Calculated properties

Task: estimate the RPBE result for diffusion of the Si vacancy along the coincidence interface of tetragonal MoSi2(110) with Ta-terminated WC-type TaN(0001) (surface cell ratio 4:9, misorientation 0.1°, ε1 = 2.8% and ε2 = 2.5% in TaN) (remark: the same calculation in r2SCAN missed its lab check; an idealized interface).
Answer: E_seg relative to the same defect in bulk MoSi₂ (negative = bound) -1.30 eV